Simulation summary

BeGeO3 (Cmcm)
functional: G0W0 with spin-orbit coupling
calculated electronic band gap: 5.45 eV